Simulation summary

Crystal & Symmetry & Method & Result \\
\hline
tetragonal TiAl$_{2}$Ge & I4/mmm, no. 139 & r2SCAN meta-GGA & density 4.68 g/cm³; energy above competing phases 26 meV/atom; cohesive energy 4.32 eV/atom; states at Fermi level 0.44 per eV per atom \\
rhombohedral BaHf(BO$_{3}$)$_{2}$ & R-3, no. 148 & r2SCAN meta-GGA & shear modulus 43 GPa; Young's modulus 113 GPa \\
triclinic Ca$_{13}$Pb$_{2}$Ti$_{15}$Tc$_{2}$O$_{48}$ (01-1) & P1, no. 1 & r2SCAN meta-GGA & surface energy 1.17 J/m2 \\
orthorhombic Cu$_{3}$SeBr$_{2}$ (141) & Imm2, no. 44 & r2SCAN meta-GGA & surface energy 0.20 J/m2 \\